DFT results

LC-ωPBE-D3(BJ)/SMD//B3LYP-D4 run on HF attack on the germanium model cluster GeH(GeH3)F-GeH3 with Ge–Ge bond rupture in aqueous solution, 3 further explicit waters, etchant at 1 mol/L, an alternative to the lowest path found, direct path with no adduct (remark: this method missed its lab check; ωB97M-V's barriers for Ge and SiGe are far above those from measured etch rates) finished: activation free energy at 25 °C (largest rise from the reactants or any earlier minimum) = 159.9 kJ mol⁻¹
LDA + Kubo-Greenwood on PBEsol geometries run on AlIr (space group Pm-3m, #221), Ir lattice sites left vacant at random, 2.8 per 100 lattice sites, or 6% of the Ir sites, atoms at rest, averaged over directions (remark: not checked against measurements; over 15% unsure, as the sampled cells differ; the extrapolation to zero broadening is over 20% unsure; spin-orbit coupling, which is left out, would probably raise it) finished: residual electrical resistivity = 23.6 μΩ-cm, residual electrical resistivity normalized by defect concentration = 8.3 μΩ cm per % of sites
LC-ωPBE-D3(BJ)/SMD//B3LYP-D4 run on aqueous cleavage of the Ti-N bond of Ti(NH2)3-NHTi(NH2)3 (a cluster model of a nitrogen-rich nitride of Ti) by H3PO4, 3 further explicit waters, etchant at 1 mol/L, a path on which the metal first binds the new group (remark: this method missed its lab check; includes the metal's uptake of water; the metal may hold too few waters; forms with a further bridge, which can be much lower, were left out) finished: Gibbs energy change ΔG for forming the prereaction complex from the separated reactants at 25 °C = -423.0 kJ mol⁻¹, Gibbs free energy of the intermediate (bond intact, new non-water ligand on the metal) relative to the separated reactants at 25 °C = -486.0 kJ mol⁻¹, ΔGPC relative to isolated reactants (T = 25 °C) = -589.3 kJ mol⁻¹
DFT-HSE06 run on Mg and Si co-doped wurtzite GaN (25% and 25% of cation sites, respectively), stress-free, one quasi-random Ga24Mg12Si12N48 cell (remark: not checked against measurements) finished: unit-cell dimension a = 3.165 Å, c-axis lattice parameter = 5.089 Å
r2SCAN+rVV10 run on polar Pca2₁ phase of ZrO2 doped with N on 3.12% of anion sites and compensated by vacancies on 1.56% of O sites, stress-free, Zr32O61N2 cell, uniform polarization reversal with the polar and spacer layers swapping roles (remark: this method missed its lab check; real films switch at far lower fields) finished: forward intrinsic coercive field (maximum-slope estimate from the switching path) = 8.8 MV/cm, Ec,int from the path's maximum slope, backward direction = 5.4 MV/cm
r2SCAN+rVV10 run on amorphous Si4O5N2 network, reaction Si-O + HF → Si-F + H-O of one molecule with one Si-O bond, at the bond with the lowest transition state found (remark: barely checked against measurements; a learned potential made the glass; probably about 0.2 eV too low, to judge by coupled cluster on molecules) finished: ETS − E(lowest state of the molecule beside the bond) = 0.64 eV
PBE0-D3(BJ)//ωB97X-D3(BJ) run on reaction SiF(NCO)(g) → Si(NCO)(g) + F(g) (remark: not checked against measurements) finished: bond dissociation energy at 0 K = 6.11 eV
LAK on r2SCAN geometries run on a-InGaZnO (In:Ga:Zn = 10:1:1), O atom (bonded to 3 In; 3.37 Å from the defect) at an O vacancy (charge 0; the missing O was bonded to 4 In; nearest metals In at 2.0 Å, In at 2.0 Å, In at 2.5 Å, In at 3.0 Å and Zn at 3.4 Å) (remark: such values missed their lab check; a learned potential made the glass; it may ionize in a larger cell) finished: ¹⁷O QCC (C_Q) = 4.44 MHz
r2SCAN+rVV10 run on CF2 adsorbed on Si(111), with one H on each top Si atom, coverage 0.87 per nm², intact (remark: at best metastable, as a reacted form is lower in r2SCAN+rVV10) finished: net QTAIM charge of the adsorbate = -0.02 e, adsorbate-induced shift of the vacuum level = -0.11 eV
rev-vdW-DF2 run on SiBr2Cl2 on Si-terminated Mo5Si3(110) finished: length of the Cl–Si bond in the adsorbed state = 2.04 Å, length of the Si–Br bond in the adsorbed state = 2.21 Å
HSE06+rVV10 on r2SCAN+rVV10 geometries run on single Sb atom on free-standing ML 1H-WSe2 with an in-plane Se divacancy, both vacancies in the top face at adjacent sites (remark: not checked against measurements) finished: Ea for penetration of the sheet from above, from the landing site = 5.74 eV, through-layer migration barrier for an atom landing on the lower face, relative to its landing site = 2.17 eV
transition-state theory on r2SCAN+rVV10 run on amorphous Al2O3 surface bearing 7.2 OH groups per nm², MoOCl4 adsorbed on a full inhibitor layer of (dimethylamino)trimethylsilane (bound by SiMe3(NMe2) + H* → SiC3H9* + C2H7N; 2.7 per nm²), less one molecule per cell,, 1.11 nm² cell (remark: not checked against measurements; one patch of a glass that a learned potential made; the slab has a lower form; with estimated vibrations) finished: Arrhenius Ea for molecular desorption at 400 °C = 0.69 eV, log10 of the prefactor of molecular desorption in s⁻¹ at 400 °C = 16.6, log10 of the rate constant for non-dissociative desorption in s⁻¹ at 250 °C = 9.9, log10 of the rate constant for non-dissociative desorption in s⁻¹ at 400 °C = 11.4, log10 of the rate constant for non-dissociative desorption in s⁻¹ at 550 °C = 12.4
harmonic transition-state theory on RPBE//rev-vdW-DF2 run on CCHCHCCHC* → CCHCHC* + CHC* on the Si-terminated C49-TiSi2(021) surface (a < c < b) finished: log10(kf/s⁻¹) at 200 °C = -2.1, log10(kf/s⁻¹) at 300 °C = 0.4, log10(kf/s⁻¹) at 400 °C = 2.2, base-10 logarithm of the per-site reverse rate constant in s⁻¹ at 300 °C and unit coverages = 3.6
r2SCAN+rVV10 run on adsorbate-free Si(001)-(2×1), reaction In (second layer) + Si (top layer) → In (top layer) + Si (second layer) (direct exchange between the top two layers; the two bonded atoms swap places directly, with no adatom or vacancy to help), 2.36 nm² cell (remark: the surface rearranged as it relaxed) finished: ΔZPE‡ = -0.04 eV, ΔZPE of reaction = 0.01 eV
r2SCAN-D4//ωB97X-D3(BJ) run on the gas-phase dissociative ionization e⁻ + Et2O → OEt + C2H5⁺ + 2 e⁻, parent molecule: diethyl ether (remark: a structure keeps a stray imaginary mode) finished: thermodynamic threshold energy at 0 K = 11.47 eV
ωB97M-V//ωB97X-D3(BJ) run on anion dissociation (CoHF⁻ → CoH + F⁻, gas phase) (remark: not checked against measurements) finished: reaction energy for dissociation at 0 K = 3.23 eV